First-principles data

Calculations on NaSb5O8 in P-1 with DFT (r2SCAN) yield an elastic stiffness constant C11 of 56.0 GPa, an elastic stiffness constant C12 of 12.6 GPa, an elastic stiffness constant C13 of 11.0 GPa, an elastic stiffness constant C22 of 54.2 GPa, an elastic stiffness constant C23 of 23.4 GPa and an elastic stiffness constant C33 of 47.8 GPa. With DFT (r2SCAN), we obtain for In7IrTaO8 in F-43m, no. 216 a NN Ta–O separation of 1.85 Å, a NN In–O separation of 2.21 Å and a NN In–Ir separation of 2.61 Å. Calculations on BiSiTe3 in P-31m, no. 162 with r2SCAN+rVV10 shifted to the HSE06 gap yield a computed onset–gap separation (E_onset − E_gap) of 0.37 eV, a photon energy hν at the 10 per micron onset of direct absorption of 1.89 eV, a 589 nm absorption coefficient due to k-conserving transitions of 21 per μm and an ideal solar cell efficiency for a 0.5 μm thick absorber with direct absorption only of 23.9 %. Calculations on Y2Ni4CuGa3 in P-4m2, no. 115 with DFT (r2SCAN) yield a DOS at EF of 0.59 per eV per atom. With r2SCAN+rVV10, we obtain for C20H24N8O6S6 in P-1, no. 2 an avg. Bader charge (C) of 0.13 e, an avg. Bader charge (H) of 0.30 e, an avg. Bader charge (O) of -1.41 e, an avg. Bader charge (N) of -1.13 e and an avg. Bader charge (S) of 1.30 e. Calculations on RuMo2Se4 in P-1, no. 2 with DFT (r2SCAN) yield a Ru 4d PDOS per atom integrated over occupied states of 7.0, a ruthenium 4d band centre (filled states only, valence band top at zero) of -3.00 eV, a Mo 4d PDOS per atom integrated over occupied states of 5.1, a molybdenum 4d band centre (filled states only, valence band top at zero) of -2.84 eV, a Se 4p PDOS per atom integrated over occupied states of 4.3 and a selenium 4p band centre (filled states only, valence band top at zero) of -3.28 eV. Calculations on Ga2Nb3S6 in R32, no. 155 with r2SCAN+rVV10 yield a cell volume per atom of 21 Å³/atom. Calculations on FeC4PH12Br4 in F-43m, no. 216 with r2SCAN + SOC yield a magnetocrystalline anisotropy K of -0.0057 MJ/m³ and a magnetic anisotropy ΔE of -0.012 meV per magnetic atom. With DFT (r2SCAN), we obtain for HfTi2NiPd3As4 in Pm, no. 6 an elastic stiffness constant C44 of 61.4 GPa, an elastic stiffness constant C55 of 47.6 GPa, an elastic stiffness constant C66 of 66.6 GPa, an elastic stiffness constant C15 of -0.3 GPa, an elastic stiffness constant C25 of 1.5 GPa and an elastic stiffness constant C35 of 2.5 GPa. With DFT (r2SCAN), we obtain for Co5Pt in Cm an avg. Bader charge (Co) of 0.15 e and an avg. Bader charge (Pt) of -0.73 e. With DFT (r2SCAN), we obtain for Ba2Zn3Al4Si in P-4m2, no. 115 a DOS at EF of 0.32 per eV per atom. Calculations on Sr2Ni2As2N in C2/m, no. 12 with DFT (r2SCAN) yield an avg. Bader charge (Sr) of 1.42 e, an avg. Bader charge (Ni) of 0.19 e, an avg. Bader charge (As) of -0.91 e and an avg. Bader charge (N) of -1.40 e.